First-principles data

Formula; Space group; Method; Result
RbTe2O6; #186; r2SCAN meta-GGA; net spin moment 0.00 μ_B/atom
Be2SnSiP4; #82; r2SCAN meta-GGA; "lattice thermal conductivity κa at 300 K from r2SCAN BTE calculations 46.24 W/mK; lattice thermal conductivity along the b axis at 300 K (BTE, r2SCAN) 46.24 W/mK; κL along c at 300 K (r2SCAN-BTE) 36.93 W/mK; phonon mean free path at which the normalized cumulative κL reaches 0.5 (BTE with r2SCAN, T = 300 K) 511.3 nm; mean κ_lat at 300 K with no phonon–isotope scattering (r2SCAN phonon BTE) 47.48 W/mK; four-phonon contribution to the total scattering rate of heat-carrying phonons at 300 K (BTE, r2SCAN) 4.7 %"